Calculated properties

LuSi (space group No. 63), atomic site-swapping disorder, S_LRO = 0.75, versus 1 for the ordered crystal and 0 for random site occupancy | PBEsol (remark: the lattice partly rebuilt itself on relaxing; a cell changed shape, which a film might not allow; not fully relaxed) | typical Lu–Lu nearest-neighbor distance 3.30 Å | typical distance d(Lu–Si) to the closest Si atom 2.80 Å | typical Si–Si nearest-neighbor distance 2.43 Å